Calculated properties

| formula | symmetry | case | functional | remark | result |
|---|---|---|---|---|---|
| monoclinic hafnium oxide | P21/c, monoclinic | La-for-Hf substitution neighboring a Zr-for-Hf substitution, total spin moment of 3 μB in the +2 charge state and 2 μB in the +1 charge state | DFT-HSE06 | the host itself traps this carrier about as well | ε(2+/+) − E_v 0.23 eV; E_c − ε(2+/+) 5.49 eV |
| Zn on Hf's site near the interface of amorphous HfO2 on amorphous InGa3Zn2O8 | - | 2.5 Å into the amorphous HfO2 from interface 2, at a site bonded to 6 O | DFT-r2SCAN | one site in one model; the glass itself may hold the carrier; includes a wider rearrangement of the stack; involves a charge at which the stack's own anions bond to each other; the same calculation in HSE06 missed its lab check | thermodynamic charge-state transition energy (+3/+2) measured from the valence band top of amorphous InGa3Zn2O8 0.16 eV |
| zirconium silicate | I41/amd, tetragonal | Y-for-Zr substitution neighboring a H interstitial defect, charge -1, spin 1/2, about C1 symmetry, nucleus: O with 1 Si at 1.61 Å and 2 Zr at 2.20 to 2.22 Å, 2.22 Å from the atom with the most spin | DFT-HSE06 | this charge is never the stable one | ¹⁷O Fermi contact term 6.10 MHz; anisotropic ¹⁷O hyperfine coupling constant b (A∥ = a + 2b) -1.69 MHz; nuclear quadrupole coupling constant of ¹⁷O -2.70 MHz; η_EFG 0.87; Voronoi spin population of the atom 0.035 electrons; integrated s spin density inside the atomic PAW sphere -0.001 electrons |
| cubic boron arsenide | - | Pd-for-B substitution, under the most favourable growth conditions for the dopant, Δμ_Pd = -1.03 eV and Δμ_B = -0.24 eV relative to the elemental phases | r²SCAN with HSE06 band edges | not checked against measurements | E_form at the VBM (q = +1) 3.06 eV; E_form at the VBM (q = 0) 3.69 eV; E_form at the VBM (q = -1) 4.95 eV; E_form at the VBM (q = -2) 7.17 eV; defect formation enthalpy with the Fermi energy at midgap 3.69 eV |
| (0001)-oriented α-Al2O3 with a hydroxylated surface (15.3 bridging OH sites/nm²) | - | band of the Mo-O stretch of OH bonded to Mo (one mode per cell) at the reacting site after the step O-MoCl4* + H2O → O-MoCl3(OH)* + HCl (earlier: MoCl5 binds at O-H and loses Cl as HCl), cell area 1.4 nm² | rev-vdW-DF2 | the product may have lower forms | ⟨d⟩ of the stretching bonds 1.935 angstrom |
| non-crystalline InGaZnO4 formed by cooling at 270 kelvin per picosecond | - | Ga atom (neighbours O at 1.87, 1.87 and 1.91 Å; H at 1.51 Å; nearest metal In at 2.96 Å; 1.51 Å from the defect) at an O vacancy with one H 4.0 Å away (charge -1; as H on metal; the missing O was bonded to 2 In and 1 Ga; the metals nearest to the vacant site are Zn at 1.7 Å, In at 2.0 Å, In at 2.5 Å, Zn at 3.0 Å and Ga at 3.5 Å) | LAK on r²SCAN geometries | such values missed their lab check; a learned potential made the glass; it may ionize in a larger cell; metals trap two of the electrons, and in HSE06 such forms are almost never as stable as charge +1 | ⁷¹Ga quadrupolar coupling constant C_Q -38.9 MHz; quadrupolar asymmetry 0.34 |
| Ni(dmap) adsorbed on Ni/Si-terminated NiSi(111) precovered with 10.4 O per nm² | - | 1.54 nm² cell, dmap: 1-dimethylamino-2-propoxide | optB88-vdW//rev-vdW-DF2 | the same calculation in rev-vdW-DF2 missed its lab check on clean surfaces; the surface itself rearranges; the layer rearranges into a lower form than its reference; the layer has a lower arrangement that the search missed; may include a further rebuilding of the surface; the clean surface's cell may differ in width; it binds differently on the clean surface | change in adsorption energy relative to the clean surface (positive = weaker binding) -0.03 eV |
| reaction Ir(EtCp)(cod)* + O* → Ir(cyclo[CCH2CH2CHCHCH2CH2CH])(EtCp)* + OH* on Ir(100) | - | cod: 1,5-cyclooctadiene | rev-vdW-DF2 | this method missed its lab check; a lower minimum lies just before the saddle | energy barrier measured from the isolated adsorbed reactants 1.83 eV |